Sn₃VMo₃SbO₁₆ in P2₁/m, monoclinic; Slack's formula on r2SCAN's elastic constants; lattice thermal conductivity at room temperature from the Slack model 0.8 W m⁻¹ K⁻¹
KTlLa4O4Te3 in Cmmm; Slack's formula on r2SCAN's elastic constants; lattice thermal conductivity at room temperature from the Slack model 0.6 W m⁻¹ K⁻¹
PrBi₈Fe₇(BO₃)₁₆ in R3̄, rhombohedral; Slack's formula on r2SCAN+U's elastic constants; lattice thermal conductivity at room temperature from the Slack model 1.4 W m⁻¹ K⁻¹